Computed values

B4Si4Ge4As3P (P2) by PBEsol → mixing enthalpy with respect to P-4 BSiGeAs and P-4 BSiGeP 3.882 meV atom⁻¹